r²SCAN predicts that the tetragonal Mg₂Sc₃Cu(110) surface (P4/mmm) (d_slab = 9.2 Å) has a work function Φ of 3.47 eV. r²SCAN gives the orthorhombic CoPt₅(010) surface (Cmmm) (d_slab = 17.4 Å) a calculated electronic band gap of 0.00 eV. PBEsol gives the monoclinic ordered Cs₀.₄Li₀.₆I(010) surface (C2/m) (d_slab = 7.0 Å) an E_vac − E_VBM of 5.35 eV. r2SCAN+D3(BJ) predicts that Hf2Te3SCl4 (Cm) has an electron band mass of 0.41 m_0.